Simulation summary

fluorinated monoclinic HfO2(001), with 7.6 bridging F per nm², C atom (bonded to 2 C and N) of intact adsorbed aniline, coverage 0.95 per nm²
functional: r2SCAN on r2SCAN+rVV10 geometries
remark: one of several forms of this termination; the surface is metastable, as it has a lower form
Bader atomic charge q(C) in the electronic ground state: 0.40 e
QTAIM charge of C in the presence of the core hole, including the hole's charge: -0.88 e
change in adsorbate Bader electron population from the ground state to the core-hole state (overestimates electron transfer): 0.10